Computed values

BiGaSn(110) surface (space group I4mm, tetragonal), 12.2 Å thick film; PBEsol+D3(BJ); vacuum work function 4.08 eV
Ta7Nb (space group I4/mmm); MACE-MPA-0 (machine-learned potential); E_form 0.00 eV atom⁻¹